Simulation summary

Crystal; Space group; Case; Theory; Calculated E_g [eV]; lab value
Fr5Br2I3; C2/m, No. 12; (110) face, slab thickness = 15.2 Å; HSE; 4.2; -
Sc4Sb3AsO12; R3m, No. 160; -; HSE; 4.8; -
VNiGe; P21/m, No. 11; (010) face, slab thickness = 8.1 Å; LDA; 0.0; -
Ca2CdO3; -; (001)-oriented film, t_film ≈ 10 Å, surface ∥ parent {110}_cubic, outermost Ca → Mg; HSEsol; 2.3; -
KO3I; P21/m, No. 11; (100) face, slab thickness = 8.3 Å; HSE; 4.7; bulk KO3I (P1): optical gap = 4.02 eV (single crystal, 298 K, optical absorption edge)
Nb2Ni; I4/mcm, No. 140; -; HSE; 0.0; -
Ca2MgIn6; -; (10-10)-oriented film, ca. 11 Å thick, in the ordered crystal's own setting; HSE; 0.0; -
Ni3Pd3C2; C2, No. 5; -; HSE; 0.0; -
Au5Sn; R32, No. 155; -; HSE; 0.0; band gap = 0 eV (a metal, no gap)
BaSnS3; Pnma, No. 62; (010) face, slab thickness = 7.9 Å; HSEsol; 2.4; -
Na2CuCaYS4; P-42m, No. 111; -; GGA-PBEsol; 1.5; -
Sn2PbGeSeTe3; Pm, No. 6; -; HSE; 0.5; -